DFT results

## Cu (Fm-3m), free-standing 0.72 nm thick (100) film, 4 atomic layers, with 7.8 N atoms/nm² adsorbed in an ordered layer on the top face
PBEsol on rescaled r²SCAN geometries results
remark: this method missed its lab check on elements' work functions
work function Φ averaged over both faces: 4.65 eV

## initially bare NiAl(110), after adsorbing 26.0 F per nm², 0.92 nm² cell
rev-vdW-DF2//r²SCAN+rVV10 results
remark: a rebuilt layer, which a real surface needn't reach; r2SCAN+rVV10 missed its lab check on level shifts
surface work function: 6.16 eV
work-function difference, modified minus unmodified surface: 1.27 eV

## pseudomorphic Zn overlayer on Rh(100), θ = 3 ML
r²SCAN+rVV10 results
surface work function: 4.59 eV
shortest distance between the first layer and substrate Rh atoms: 2.62 angstrom
Bader partial charge per atom in the first layer: 0.23 e
top-layer spin magnetic moment per atom (Hirshfeld, absolute value): 0.00 Bohr magnetons

## adsorbed N(CH3)2 on the (111) surface of molybdenum, supercell area of 1.2 nm²
rev-vdW-DF2 results
eΦ at an adsorbate coverage of 5.8 per nm²: 3.00 eV
mean Bader charge per adsorbate at 5.8 per nm²: -0.52 e

## pseudomorphic Cu overlayer on Au(100), θ = 2 ML
r²SCAN+rVV10 results
surface work function: 4.50 eV
shortest distance between the first layer and substrate Au atoms: 2.67 angstrom
Bader partial charge per atom in the first layer: 0.16 e
top-layer spin magnetic moment per atom (Hirshfeld, absolute value): 0.00 Bohr magnetons
first moment of the top layer's d-projected DOS relative to E_F: -2.21 eV

## bare Ru(0001) following nitrogen adsorption, 1.3 × 10¹⁴ cm⁻² N added, 0.76 nm² supercell
RPBE//r²SCAN+rVV10 results
remark: r2SCAN+rVV10 missed its lab check on level shifts
surface work function: 4.91 eV
work-function difference, modified minus unmodified surface: 0.11 eV

## bare Ni(110), 0.68 nm² cell
RPBE//r²SCAN+rVV10 results
remark: its electronic state is in doubt
surface work function: 4.31 eV

## CoAl (Pm-3m), free-standing 0.93 nm diameter [110] nanowire, 24 atoms per repeat, as Al12Co12
RPBE on rescaled PBEsol geometries results
remark: this method missed its lab check on elements' work functions
Φ: 4.13 eV

## cubic iridium (Ir) (Fm-3m, No. 225), freestanding 1.78-nm-thick (111)-oriented thin film, 8 atomic planes, ordered array of 7.8 F adatoms per nm² on the upper surface
PBEsol on rescaled r²SCAN geometries results
remark: this method missed its lab check on elements' work functions
work function Φ averaged over both faces: 6.46 eV

## atomic N adlayer on Si-terminated C54-TiSi2(111), supercell area of 1.36 nm²
rev-vdW-DF2 results
remark: the surface itself rearranges; lies above a mixture of thinner and denser layers in rev-vdW-DF2
eΦ at an adsorbate coverage of 15.4 per nm²: 5.12 eV
mean Bader charge per adsorbate at 15.4 per nm²: -2.03 e

## pseudomorphic Ag overlayer on Ta(100), θ = 3 ML
r²SCAN+rVV10 results
surface work function: 4.26 eV
shortest distance between the first layer and substrate Ta atoms: 2.88 angstrom
Bader partial charge per atom in the first layer: -0.44 e
top-layer spin magnetic moment per atom (Hirshfeld, absolute value): 0.00 Bohr magnetons
first moment of the top layer's d-projected DOS relative to E_F: -4.12 eV

## an adlayer of atomic P on Si-terminated Mo5Si3(110), 1.01 nm² cell
rev-vdW-DF2 results
eΦ at an adsorbate coverage of 1.0 per nm²: 5.01 eV
mean Bader charge per adsorbate at 1.0 per nm²: -0.68 e
eΦ at an adsorbate coverage of 4.0 per nm²: 5.20 eV
mean Bader charge per adsorbate at 4.0 per nm²: -0.81 e
eΦ at an adsorbate coverage of 6.0 per nm²: 5.10 eV
mean Bader charge per adsorbate at 6.0 per nm²: -0.76 e

## Pd adatom on a free-standing 1T-TiS2 monolayer with a nearest-neighbour S divacancy across the layer, one vacancy in the top and one in the bottom face, landing site, 46 atoms in the sheet supercell
r²SCAN+rVV10 results
work function on the adatom side of the sheet: 5.54 eV

## orthorhombic nickel monosilicide (NiSi) (Pnma, No. 62), freestanding 0.67-nm-thick (010)-oriented thin film, 4 atomic planes, ordered array of 3.5 N adatoms per nm² on the upper surface
PBEsol on rescaled r²SCAN geometries results
remark: this method missed its lab check on elements' work functions
work function Φ averaged over both faces: 4.79 eV

## adlayer of Cp on Mo/N-terminated β-Mo2N(001), supercell area of 1.62 nm²
rev-vdW-DF2 results
remark: a forced packing, past saturation; the program warned about an electronic state
eΦ at an adsorbate coverage of 4.3 per nm²: 3.99 eV
mean Bader charge per adsorbate at 4.3 per nm²: -0.57 e
eΦ at an adsorbate coverage of 5.6 per nm²: 3.98 eV
mean Bader charge per adsorbate at 5.6 per nm²: -0.49 e

## IrAl (Pm-3m), free-standing 1.06 nm thick (110) film, 5 atomic layers, with 7.9 O atoms/nm² adsorbed in an ordered layer on the top face
DFT-r2SCAN results
remark: this method missed its lab check on elements' work functions
work function Φ averaged over both faces: 5.48 eV